DFT results

When the reaction Ti(N(CH3)2)4(g) + 2 SiH3Cl(g) → TiSi2(s) + 2 HN(CH3)2(g) + 2 CH3NCH2(g) + 2 H2(g) + 2 HCl(g) is calculated with RPBE//rev-vdW-DF2 (remark: this method missed its lab check, putting depositions too far uphill), the ZPE-uncorrected reaction energy (electronic energies only) is 3.09 eV, the ΔG at 200 °C with each gas at 1 bar is -0.24 eV, the ΔG at 300 °C with each gas at 1 bar is -0.88 eV and the ΔG at 400 °C with each gas at 1 bar is -1.52 eV.
We ran r2SCAN+rVV10//rev-vdW-DF2 on MoI4(g) + 4 BH3(g) → Mo(s) + 4 BH2I(g) + 2 H2(g) (remark: this method missed its lab check, putting depositions too far uphill) and found that its ZPE-uncorrected reaction energy (electronic energies only) is -1.44 eV, its ΔG at 200 °C with each gas at 1 bar is -2.10 eV, its ΔG at 300 °C with each gas at 1 bar is -2.22 eV and its ΔG at 400 °C with each gas at 1 bar is -2.33 eV.
When the reaction Ni(Me-amd)2(g) + 2 SiH(CH3)3(g) → Ni(s) + 2 [CH3][N]1[SiH]2[N]([CH3])[C]12[CH3](g) + 3 C2H6(g) (Me-amd: N,N'-dimethylacetamidinate) is calculated with rev-vdW-DF2 (remark: this method missed its lab check, putting depositions too far uphill), the ZPE-uncorrected reaction energy (electronic energies only) is 1.07 eV, the ΔG at 200 °C with each gas at 1 bar is -0.19 eV, the ΔG at 300 °C with each gas at 1 bar is -0.46 eV and the ΔG at 400 °C with each gas at 1 bar is -0.72 eV.
When the reaction of W(CO)6 gas with 6 HCOOH gas to form solid tungsten, 6 CO2(g), 6 CO(g) and 6 H2(g) is calculated with rev-vdW-DF2 (remark: this method missed its lab check, putting depositions too far uphill), the ZPE-uncorrected reaction energy (electronic energies only) is 5.06 eV, the ΔG at 200 °C with each gas at 1 bar is -2.99 eV, the ΔG at 300 °C with each gas at 1 bar is -4.36 eV and the ΔG at 400 °C with each gas at 1 bar is -5.73 eV.